DFT results

- 2H-WSe₂ (#194), (0001) in-plane biaxial strain of -0.8%: PBE+D3(BJ) lattice parameter a 3.254 Å, lattice constant c 12.83 Å, ρ 9.645 g/cm³, mean NN distance 2.531 Å, shortest W–neighbor distance in the first coordination shell 2.531 Å, maximum distance from W to its first-shell neighbors 2.531 Å; vs experiment: unstrained WSe2 (hexagonal, P63/mmc): a = 3.28, c = 12.98 Å, density = 9 g/cm³
- Ge (#96): GFN1-xTB (tight binding) modulus of rigidity (Hill average) 38.34 GPa, E_Hill 94.55 GPa, total energy with respect to the P63/mmc structure 144.9 meV atom⁻¹, VRH Poisson's ratio 0.233, empirical-model Hv 5.789 GPa; vs experiment: Ge (Fd-3m): shear modulus = 54.5 GPa (isotropic aggregate from single-crystal data), Young's modulus = 132 GPa, Poisson's ratio = 0.28, microindentation hardness = 7.8 GPa